Compound, System, Method, Remark, Result
amorphous SiO2 film surface with an areal OH density of 4.1/nm², "reaction Mo(MeCp)(CO)2(NO) → Mo(MeCp)(CO)(NO)* + CO (Mo(MeCp)(CO)2(NO) = dicarbonyl(methylcyclopentadienyl)(nitrosyl)molybdenum), A = 1.45 nm² per cell", rev-vdW-DF2//r2SCAN+rVV10, r2SCAN+rVV10 missed its lab check on barriers; a lower path may exist; one patch of a glass that a learned potential made; the slab has a lower form, reaction barrier from the adsorbed state 1.94 eV; apparent activation energy relative to the separated reactants 0.90 eV
2×1-reconstructed clean Ge(001), "reaction Si (second layer) + Ge (top layer) → Si (top layer) + Ge (second layer) (direct exchange between the top two layers; the two bonded atoms swap places directly, with no adatom or vacancy to help), A = 2.56 nm² per surface cell", r2SCAN+rVV10, not checked against measurements, activation barrier 1.82 eV; barrier for the reverse reaction 1.51 eV
bare Cu(111), "reaction Hf(MeCp)2Me(OMe) → Hf(MeCp)2(OMe)* + Me* (Hf(MeCp)2Me(OMe) = methoxo(methyl)bis(methylcyclopentadienyl)hafnium), 1.48 nm² cell", rev-vdW-DF2//r2SCAN+rVV10, "r2SCAN+rVV10 missed its lab check on barriers; from a constrained structure, not a true saddle", reaction barrier from the adsorbed state 0.59 eV; apparent activation energy relative to the separated reactants -0.29 eV
"chlorine-passivated (2×1) reconstruction of the silicon (001) surface, outside the reaction site", "reaction SiHCl3(g) → SiHCl2* + Cl* (dissociative adsorption) at the two atoms of one dimer (bare Si and bare Si), A = 2.36 nm² per surface cell", HSE06-D3(BJ)//r2SCAN+rVV10, r2SCAN+rVV10 missed its lab check on barriers, energy barrier measured from the adsorbed state 0.26 eV; TS energy vs. separated reactants -0.52 eV; barrier for the reverse reaction 1.82 eV; energetic span of the reaction path (largest rise from any state to a later one) 0.26 eV
bare TiN(100), "reaction [C6H6N]* + TiCl4 → Cl* + [C6H6N]TiCl3 at a full inhibitor layer of aniline (bound by aniline → C6H6N* + ½ H2; 4.5 per nm²), 1.78 nm² cell", rev-vdW-DF2//r2SCAN+rVV10, "not checked against measurements; from a constrained structure, not a true saddle; its electronic state is in doubt; the true top may be higher", reaction barrier from the adsorbed state 2.71 eV
bare Mo(110), "reaction BuCHCH2 → C6H11* + H* (by C-H scission; BuCHCH2 = 1-hexene), 1.12 nm² cell", RPBE//r2SCAN+rVV10, r2SCAN+rVV10 missed its lab check on barriers, reaction barrier from the adsorbed state 0.59 eV; apparent activation energy relative to the separated reactants 0.05 eV
amorphous Ta2O5 film surface with an areal OH density of 4.7/nm², "reaction O-H* + Ru(EtCp)2 → O-Ru(EtCp)* + EtCpH (Ru(EtCp)2 = bis(ethylcyclopentadienyl)ruthenium) at a full inhibitor layer of (dimethylamino)trimethylsilane (bound by SiMe3(NMe2) + H* → SiC3H9* + C2H7N; 3.9 per nm²), A = 1.27 nm² per cell", HSE06-D3(BJ)//r2SCAN+rVV10, "not checked against measurements; crowded by its periodic images; from a constrained structure, not a true saddle; one patch of a glass that a learned potential made; the slab has a lower form", reaction barrier from the adsorbed state 7.17 eV
clean rhodium (111) surface, "reaction C5H5* + H* → CpH (ligand's removal by adsorbed hydrogen; following CpH → C5H5* + H*), A = 0.99 nm² per surface cell", rev-vdW-DF2//r2SCAN+rVV10, not checked against measurements; its electronic state is in doubt; r2SCAN+rVV10's magnetism here may be an artefact, activation barrier 0.90 eV; reverse barrier height with respect to the products in their adsorbed state 0.23 eV; effective energy barrier including the desorption step (largest climb from any state to any later state) 2.89 eV
β-Si3N4(0001) slab capped with 6.0 OH/nm² and 6.0 NH/nm², "etch step (*N)2(*NH)SiF + HF(g) + NH3(g) → (*N)(*NH)SiF2 + *NH + NH3(g) (HF breaking the Si-N back bond (to *N), with NH3 as the proton's relay), simulation cell of 1.50 nm²", rev-vdW-DF2//r2SCAN+rVV10, "r2SCAN+rVV10 missed its lab check on barriers; the surface is metastable, as it has a lower form", activation energy Ea with respect to the adsorbed reactant state 1.02 eV; ETS (relative to separated reactants) -0.31 eV; energy barrier for the back reaction from the adsorbed product complex 0.04 eV
"Ge(110), with one H on each top Ge atom", "etch step (*Ge)(*GeH)2GeH + HBr(g) → (*Ge)(*GeH)2GeBr + H2(g) (HBr replacing H), 1.36 nm² cell", HSE06-D3(BJ)//r2SCAN+rVV10, r2SCAN+rVV10 missed its lab check on barriers, activation energy Ea with respect to the adsorbed reactant state 1.20 eV; ETS (relative to separated reactants) 0.99 eV; energy barrier for the back reaction from the adsorbed product complex 1.35 eV
otherwise H-covered 4H-SiC(0001) with bilayer steps, "reaction SiH2Cl2(g) → SiHCl2* + H* (dissociative adsorption; SiHCl2 goes to the C atom and H to the Si atom) at an atom of a step's edge and the lower terrace's nearest (bare C and bare Si), 2.62 nm² cell", r2SCAN+rVV10, this method missed its lab check on barriers; a barrierless path may exist; a lower path may exist, energy barrier measured from the adsorbed state 0.05 eV; TS energy vs. separated reactants -0.33 eV; barrier for the reverse reaction 2.93 eV; energetic span of the reaction path (largest rise from any state to a later one) 0.05 eV
bare C54-TiSi2(001), "reaction Si(nPr)(OMe)3 → Si(nPr)(OMe)2* + OMe* (Si(nPr)(OMe)3 = trimethoxy(propyl)silane), 1.57 nm² cell", RPBE//r2SCAN+rVV10, "r2SCAN+rVV10 missed its lab check on barriers; a lower, reacted state exists; includes a rearrangement of the surface; the slab has a lower form", reaction barrier from the adsorbed state -0.13 eV
amorphous Na2Si2O5, "reaction Na-O + H2O → Na-OH + H-O of one molecule with one Na-O bond, at the bond with the lowest transition state found", PBE0-D3(BJ) on r2SCAN+rVV10 geometries, "barely checked against measurements; a learned potential made the glass; probably about 0.2 eV too low, to judge by coupled cluster on molecules; the search is unsure in glasses with a metal; not counting bonds whose product is barely a minimum", ΔE‡ relative to the molecule's lowest minimum beside the bond 0.55 eV
a-Si:H with 10 at.% H (H12Si108 model), "reaction Si-Si + H2O → Si-OH + H-Si of one molecule with one Si-Si bond, one typical site, d(Si–Si) = 2.37 Å, attacked Si bound to 4 Si, leaving Si to 4 Si, ∠(attacked–leaving–neighbor) = 90°, 96°, 116°", r2SCAN+rVV10, "barely checked against measurements; a learned potential made the glass; probably about 0.2 eV too low, to judge by coupled cluster on molecules; the highest of 2 saddles; a higher saddle may lie on the way", ΔE‡ relative to the molecule's lowest minimum beside the bond 1.25 eV
adsorbate-free GaN(10-10), "reaction AlCl3(g) → AlCl2* + Cl* (dissociative adsorption; AlCl2 goes to the N atom and Cl to the Ga atom) at two top atoms that surface each other across a trough (bare Ga and bare N), A = 1.32 nm² per surface cell", rev-vdW-DF2//r2SCAN+rVV10, r2SCAN+rVV10 missed its lab check on barriers, energy barrier measured from the adsorbed state 0.23 eV; TS energy vs. separated reactants -2.82 eV; reverse barrier from an intermediate 0.16 eV